Computed values

- LaLi3Al2 (P6/mmm), under uniaxial strain of +1% in the [11-20] direction, other dimensions fixed: HSE06 (remark: doubtful: the cells may differ in a second way, such as a distortion that only some of them made, so their differences needn't come from the stated change) density of states within about 0.2 eV of the Fermi energy 0.524 states/eV per atom
- MnNiSn (F-43m): r²SCAN density of states within about 0.2 eV of the Fermi energy 0.600 states/eV per atom, Fermi-surface average of vF 5.731 10⁵ m/s, spin polarization near EF -16.77 %, GH 45.30 GPa, VRH Young's modulus 118.4 GPa, elastic constant C11 163.0 GPa